compound & space group & method & net magnetic moment μ [μ_B/atom] \\
\hline
LiBa$_{24}$Sb$_{6}$I$_{29}$ & P1, no. 1 & HSEsol & 0.00 \\
TiP$_{2}$O$_{6}$F$_{2}$ & P$\bar{3}$m1, no. 164 & r2SCAN+D4 & 0.00 \\
lead iridium oxide PbIr$_{2}$O$_{6}$ & P$\bar{3}$1m, no. 162 & r2SCAN meta-GGA & 0.22 \\
Sc$_{2}$Zr$_{2}$C$_{3}$Cl$_{2}$ & P$\bar{3}$m1, no. 164 & r2SCAN+rVV10 & 0.00 \\
HfFeP & Pnma & r2SCAN meta-GGA & 0.00 \\
scandium indium oxide ScIn$_{7}$O$_{12}$ & R$\bar{3}$, no. 148 & r2SCAN meta-GGA & 0.00 \\
Lu$_{7}$ZrNiCuGe$_{6}$ & P$\bar{1}$, no. 2 & r2SCAN meta-GGA & 0.00 \\
AlSn2NbO6 & R3 & r2SCANh & 0.00 \\
Cr$_{4}$C$_{3}$N & R3m, no. 160 & r2SCAN meta-GGA & 0.00 \\
zirconium aluminum silicide Zr$_{3}$AlSi$_{5}$ & Cmcm, no. 63 & r2SCAN meta-GGA & 0.00 \\
yttrium indium sulfide YInS$_{2}$ & C2/m, no. 12 & r2SCAN+rVV10 & 0.00 \\
Na$_{2}$Pd$_{5}$AlI$_{2}$Br$_{2}$ & I4/mmm, no. 139 & r2SCAN meta-GGA & 0.00 \\
NaLiZnB2O5 & P-1 & r2SCAN meta-GGA & 0.00 \\
Hf$_{3}$WMo(PO$_{4}$)$_{6}$ & R3, no. 146 & r2SCAN+U & 0.00 \\
MoSi$_{2}$O$_{7}$ & Cccm, no. 66 & r2SCAN+U & 0.00 \\
nickel aluminum oxide NiAl$_{2}$O$_{4}$ & P1, no. 1 & r2SCAN+U & 0.00 \\